CaTe(100) (Fm-3m)/Si(110) (Fd-3m) heterojunction, coincidence cell 3 by r2SCAN+rVV10 with HSE06 band edges → valence band lineup (CaTe measured from Si) -0.831 eV, conduction band lineup (CaTe measured from Si) 0.0774 eV
AlSb(110) (F-43m)/InP(100) (F-43m) heterojunction, coincidence cell 2 by r2SCAN+rVV10 with HSE06 band edges → valence band lineup (AlSb measured from InP) 0.590 eV, conduction band lineup (AlSb measured from InP) 0.762 eV
TlCl(100) (Pm-3m)/SrTiO3(100) (Pm-3m) heterojunction by r2SCAN+rVV10 with HSE06 band edges → valence band lineup (TlCl measured from SrTiO3) 1.02 eV, conduction band lineup (TlCl measured from SrTiO3) -0.0473 eV
MoS2(0001) (P63/mmc)/GeS(100) (Pnma) heterojunction by r2SCAN+rVV10 with HSE06 band edges → valence band lineup (MoS2 measured from GeS) -0.536 eV, conduction band lineup (MoS2 measured from GeS) -0.779 eV
GaN(110) (F-43m)/HfS2(0001) (P-3m1) heterojunction by r2SCAN+rVV10 with HSE06 band edges → valence band lineup (GaN measured from HfS2) 0.578 eV, conduction band lineup (GaN measured from HfS2) 1.74 eV
P-4m2 CdZnTe2(100) [zincblende (110)] on R-3m SrCN2(01-12) by r2SCAN+rVV10 with HSE06 band edges → valence band lineup (CdZnTe2 measured from SrCN2) 0.819 eV, conduction band lineup (CdZnTe2 measured from SrCN2) -2.06 eV
SrZrO3(110) (Pm-3m)/RbI(110) (Fm-3m) heterojunction by r2SCAN+rVV10 with HSE06 band edges → valence band lineup (SrZrO3 measured from RbI) -0.482 eV, conduction band lineup (SrZrO3 measured from RbI) -0.239 eV
ZnTe(100) (F-43m)/SrMg2As2(10-11) (P-3m1) heterojunction by r2SCAN+rVV10 with HSE06 band edges → valence band lineup (ZnTe measured from SrMg2As2) 0.0645 eV, conduction band lineup (ZnTe measured from SrMg2As2) 0.240 eV
NaF(100) (Fm-3m)/CdTe(100) (F-43m) heterojunction by r2SCAN+rVV10 with HSE06 band edges → valence band lineup (NaF measured from CdTe) -4.54 eV, conduction band lineup (NaF measured from CdTe) 3.00 eV
Pmn21 Te2SO7(110) on P42/mnm SnO2(101) by r2SCAN+rVV10 with HSE06 band edges → valence band lineup (Te2SO7 measured from SnO2) 0.516 eV, conduction band lineup (Te2SO7 measured from SnO2) 2.49 eV
XeF4(10-2) (P21/c)/BaTiO3(110) (P4mm) heterojunction by r2SCAN+rVV10 with HSE06 band edges → valence band lineup (XeF4 measured from BaTiO3) -0.792 eV, conduction band lineup (XeF4 measured from BaTiO3) 0.571 eV
ScAlN2(110) (Pmc21) [wurtzite (10-10)]/TiS3(001) (P21/m) heterojunction by r2SCAN+rVV10 with HSE06 band edges → valence band lineup (ScAlN2 measured from TiS3) 0.181 eV, conduction band lineup (ScAlN2 measured from TiS3) 3.30 eV
GeS(100) (Pnma)/MoTe2(0001) (P63/mmc) heterojunction by r2SCAN+rVV10 with HSE06 band edges → valence band lineup (GeS measured from MoTe2) -0.0108 eV, conduction band lineup (GeS measured from MoTe2) 0.469 eV
LiZnP(110) (F-43m)/NaInSe2(11-20) (R-3m) heterojunction, coincidence cell 2 by r2SCAN+rVV10 with HSE06 band edges → valence band lineup (LiZnP measured from NaInSe2) 1.41 eV, conduction band lineup (LiZnP measured from NaInSe2) 1.48 eV
VFeSb(110) (F-43m)/MoO3(100) (Pnma) heterojunction by r2SCAN+rVV10 with HSE06 band edges → valence band lineup (VFeSb measured from MoO3) 2.21 eV, conduction band lineup (VFeSb measured from MoO3) 0.454 eV
Mg2SiO4(100) (Pnma)/TbPO4(110) (I41/amd) heterojunction by r2SCAN+rVV10 with HSE06 band edges (remark: 4f levels left out) → valence band lineup (Mg2SiO4 measured from TbPO4) 0.468 eV, conduction band lineup (Mg2SiO4 measured from TbPO4) -0.660 eV